DFT-r2SCAN run on zirconium dioxide [Pca21, orthorhombic] (remark: doubtful: it includes the strain energy of another functional's geometry) finished: E − E_fluorite = -38.15 meV atom⁻¹
DFT-PBEsol run on rutile HfO2 [P42/mnm] finished: E − E_fluorite = -19.10 meV atom⁻¹